Simulation summary

## 4L GaS (AbbA/BccB/CbbC/BccB), sites labeled bottom to top, uppercase for anions and lowercase for cations
HSE06 on r2SCAN+rVV10 geometries results
remark: not checked against measurements
change in average atomic-site electrostatic potential from layer 1 to layer 2 (numbered from the bottom up): 0.3 mV
change in average atomic-site electrostatic potential from layer 2 to layer 3 (numbered from the bottom up): 0.1 mV
change in average atomic-site electrostatic potential from layer 3 to layer 4 (numbered from the bottom up): -7.4 mV

## a 6-layer stack of WS2 in AbA BcB AbA CaC BcB CaC stacking, sites lettered from the bottom, anions in capitals
HSE06 on r2SCAN+rVV10 geometries results
remark: not checked against measurements
change in average atomic-site electrostatic potential from layer 1 to layer 2 (numbered from the bottom up): -41.1 mV
change in average atomic-site electrostatic potential from layer 2 to layer 3 (numbered from the bottom up): 49.3 mV
change in average atomic-site electrostatic potential from layer 3 to layer 4 (numbered from the bottom up): 49.6 mV
change in average atomic-site electrostatic potential from layer 4 to layer 5 (numbered from the bottom up): 48.9 mV
change in average atomic-site electrostatic potential from layer 5 to layer 6 (numbered from the bottom up): -54.0 mV